Simulation summary

anatase TiO2 in I41/amd, Al on Ti's site next to N on O's site, charge +1, spin 1/2, about Cs symmetry, nucleus: Ti with 6 O at 1.82 to 2.16 Å, 3.13 Å from the atom with the most spin
functional: HSE06
d contribution to the site's PAW-sphere spin magnetisation: 0.001 electrons